{"formula": "wurtzite GaN", "sg": "P63mc", "case": "Al–Li complex (Al_Ga–Li_Ga)", "xc": "DFT-r2SCAN", "(1+/0) defect level above the top of the valence band [eV]": -0.18, "(0/1-) defect level above the top of the valence band [eV]": 0.25, "(1-/2-) defect level above the top of the valence band [eV]": 0.71}
{"formula": "wurtzite AlN", "case": "Ge–S complex (Ge_Al–S_N)", "xc": "DFT-r2SCAN", "(2+/0) defect level above the top of the valence band [eV]": 3.27, "(0/1-) defect level above the top of the valence band [eV]": 4.67, "(1-/2-) defect level above the top of the valence band [eV]": 5.01}
{"formula": "MgHg3Se4", "sg": "P-43m", "case": "interstitial Hg (Hg_i)", "xc": "r2SCAN+rVV10 with HSE06 band edges", "remark": "further charges may be stable", "(2+/1+) defect level above the top of the valence band [eV]": 0.75, "(2+/1+) defect level below the bottom of the conduction band [eV]": 0.01, "(1+/0) defect level above the top of the valence band [eV]": 0.76, "(1+/0) defect level below the bottom of the conduction band [eV]": 0.00}
{"formula": "HfO2", "sg": "Pca21", "case": "Sc–Sc complex (Sc_Hf–Sc_Hf)", "xc": "DFT-HSE06", "(0/2-) defect level above the top of the valence band [eV]": 1.32, "(0/2-) defect level below the bottom of the conduction band [eV]": 4.76}
{"formula": "HfZrO4", "sg": "Pc", "case": "Sr–Ta complex (Sr_Hf–Ta_Hf), atomically ordered alloy", "xc": "DFT-HSE06", "remark": "the host may rearrange around Sr_Hf–Ta_Hf(+2); the host may rearrange around Sr_Hf–Ta_Hf(+1)", "(2+/1+) defect level above the top of the valence band [eV]": 0.56, "(2+/1+) defect level below the bottom of the conduction band [eV]": 5.02}
{"formula": "Zr5Ti7O24", "sg": "Pc", "case": "Zr vacancy, site 2a at 0.78 0.25 0.72", "xc": "DFT-HSE06", "(1+/0) defect level above the top of the valence band [eV]": 1.07, "(1+/0) defect level below the bottom of the conduction band [eV]": 3.77, "(0/2-) defect level above the top of the valence band [eV]": 1.71, "(0/2-) defect level below the bottom of the conduction band [eV]": 3.12, "(2-/4-) defect level above the top of the valence band [eV]": 1.86, "(2-/4-) defect level below the bottom of the conduction band [eV]": 2.98}
{"formula": "Al5C3N", "sg": "P63/mmc", "case": "N on Al's site, site 4f at 1/3 2/3 0.05", "xc": "DD-RSH-CAM", "remark": "further charges may be stable", "(0/3-) defect level above the top of the valence band [eV]": 1.86, "(0/3-) defect level below the bottom of the conduction band [eV]": 0.71, "(3-/4-) defect level above the top of the valence band [eV]": 1.89, "(3-/4-) defect level below the bottom of the conduction band [eV]": 0.69}
{"formula": "larnite (Ca2SiO4)", "case": "Si vacancy (V_Si)", "xc": "DFT-HSE06", "remark": "further charges may be stable", "(2+/1+) defect level above the top of the valence band [eV]": 1.49, "(2+/1+) defect level below the bottom of the conduction band [eV]": 5.15, "(1+/0) defect level above the top of the valence band [eV]": 1.68, "(1+/0) defect level below the bottom of the conduction band [eV]": 4.97, "(0/2-) defect level above the top of the valence band [eV]": 2.70, "(0/2-) defect level below the bottom of the conduction band [eV]": 3.94}
{"formula": "MgScGaO4", "sg": "Imma", "case": "Zn on Ga's site", "xc": "r2SCAN with HSE06 band edges", "remark": "further charges may be stable", "(0/1-) defect level above the top of the valence band [eV]": 0.75, "(0/1-) defect level below the bottom of the conduction band [eV]": 4.03}
{"formula": "Zn3P2S8", "sg": "P-4n2", "case": "Li-on-Zn substitution (Li_Zn), Wyck. 2a, frac. coords. 0 0 0", "xc": "r2SCAN with HSE06 band edges", "remark": "further charges may be stable", "(0/1-) defect level above the top of the valence band [eV]": 0.64, "(0/1-) defect level below the bottom of the conduction band [eV]": 2.82}
{"formula": "In8As7P", "sg": "F-43m", "case": "interstitial H", "xc": "DFT-HSE06", "(1+/0) defect level above the top of the valence band [eV]": 0.53, "(1+/0) defect level below the bottom of the conduction band [eV]": 0.00}
{"formula": "minrecordite CaZn(CO3)2", "case": "Zn vacancy (V_Zn)", "xc": "r2SCAN with HSE06 band edges", "remark": "further charges may be stable", "(1-/2-) defect level above the top of the valence band [eV]": 2.13, "(1-/2-) defect level below the bottom of the conduction band [eV]": 4.05}
{"formula": "BiMgVO5", "sg": "P21/c", "case": "Bi vacancy", "xc": "DFT-HSE06", "remark": "further charges may be stable", "(2+/1+) defect level above the top of the valence band [eV]": 1.05, "(2+/1+) defect level below the bottom of the conduction band [eV]": 3.35, "(1+/0) defect level above the top of the valence band [eV]": 1.33, "(1+/0) defect level below the bottom of the conduction band [eV]": 3.06, "(0/1-) defect level above the top of the valence band [eV]": 1.61, "(0/1-) defect level below the bottom of the conduction band [eV]": 2.79}
{"formula": "SrGa2O4", "sg": "P21", "case": "N-on-O substitution (N_O), Wyck. 2a, frac. coords. 0.43 0.17 0.26", "xc": "DFT-HSE06", "(1+/0) defect level above the top of the valence band [eV]": 0.95, "(1+/0) defect level below the bottom of the conduction band [eV]": 3.85, "(0/1-) defect level above the top of the valence band [eV]": 2.73, "(0/1-) defect level below the bottom of the conduction band [eV]": 2.08}
{"formula": "HgCdO2", "sg": "R-3m", "case": "In-on-Cd substitution (In_Cd)", "xc": "DFT-HSE06", "(1+/0) defect level above the top of the valence band [eV]": 1.85, "(1+/0) defect level below the bottom of the conduction band [eV]": 0.07}
{"formula": "Si-I", "case": "As–N complex (As_Si–N_i)", "xc": "DFT-HSE06", "(2+/0) defect level above the top of the valence band [eV]": 0.16, "(2+/0) defect level below the bottom of the conduction band [eV]": 0.98}